Calculated properties

r2SCAN run on β-K2CO3, +1.5% strain applied along the [010] axis finished: lattice parameter a = 5.573 Å, unit-cell parameter b = 10.20 Å, c = 6.698 Å, crystal density = 2.457 g/cc, mean nearest-neighbour (NN) spacing = 1.773 Å, shortest center-to-vertex distance in the O coordination polyhedron = 1.297 Å; vs observed: unstrained K2CO3 (P21/c): density = 2428 kg/m³, or 2.428 g/cm³ (293 K)